Simulation summary

Formula & Space group & System & Theory & Remark & Theoretical band gap [eV] \\
\hline
Fr$_{2}$Sb$_{3}$ & Fmmm & - & DFT (PBEsol) & - & 0.2 \\
MgSbAs & Cmc2$_{1}$ & - & HSE06 hybrid DFT & - & 0.0 \\
YRhGe(110) slab & Pnma & d$_{slab}$ = 3.6 Å & DFT (PBEsol) & - & 0.0 \\
ordered Co$_{4}$Zn$_{0.5}$Cd$_{0.5}$Si$_{3}$ & R3 & - & PBEsol+DMFT & - & 0.0 \\
MgAu$_{2}$Ga(10$\bar{1}$0) slab & P6$_{3}$/mmc & d$_{slab}$ = 11.4 Å & r2SCAN+SOC & - & 0.0 \\
CrAlSe3 & P21/m & sheet, 2 layers & HSE06 hybrid DFT & - & 1.6 \\
Ir$_{5}$Rh$_{4}$(001) slab & I4/mmm & d$_{slab}$ = 5.7 Å & HSE06 hybrid DFT & - & 0.0 \\
NbCr$_{7}$ & C2/m & - & HSEsol & - & 0.0 \\
Sn2PtS6 & C2/m & - & HSE06+D3 & - & 2.3 \\
TlF & - & (010) film, about 9 Å thick, with K for the outermost Tl & GW (G0W0@r2SCAN) & doubtful & 6.3 \\
In$_{3}$Ga$_{3}$P$_{4}$Sb$_{2}$ & Cm & - & HSE06 hybrid DFT & - & 0.7 \\
CsKPdH$_{4}$(100) slab & I$\bar{4}$m2 & d$_{slab}$ = 12.1 Å & r2SCAN meta-GGA & - & 2.9 \\
Pd$_{4}$AuSn & C2/m & - & optPBE-vdW & - & 0.0 \\
BaPdS$_{2}$ & - & slab model of the (110) surface, ~11 Å thick & r2SCAN meta-GGA & - & 0.5 \\
BaMgGa$_{3}$ & - & slab model of the (100) surface, ~14 Å thick, outermost Ga replaced by Al & HISS & - & 0.0 \\
CaAl$_{2}$Se$_{4}$ & I422 & - & mTASK & - & 4.7 \\
Y$_{6}$AlTe$_{2}$ & P$\bar{6}$2m & - & HSE06 hybrid DFT & - & 0.0 \\
Cs$_{2}$NaMnH$_{6}$ & P$\bar{3}$m1 & - & optB86b-vdW & doubtful: the gap is so narrow that the bands may be crossed or inverted & 0.1 \\
scheelite-type BaWO4 & I41/a & (001) surface, 6.3 Å film & DFT-LDA & - & 4.5 \\
Sr$_{2}$VInAl$_{2}$S$_{8}$ & P$\bar{4}$2m & - & HISS & - & 3.5 \\
ordered Ba$_{0.75}$Ca$_{0.25}$S & Cmmm & - & DD-RSH-CAM & - & 3.7 \\
Sc4RuZnGa2 & R-3m & (10-10) surface, 4.0 Å film & HSE06 hybrid DFT & - & 0.0 \\
Pb$_{4}$SnSe$_{2}$Te$_{3}$(010) slab & Imm2 & d$_{slab}$ = 12.6 Å & HSE06 hybrid DFT & - & 1.4 \\
Ta$_{2}$Ni$_{3}$Zn(10$\bar{1}$0) slab & P6$_{3}$/mmc & d$_{slab}$ = 8.4 Å & AM05 & - & 0.0 \\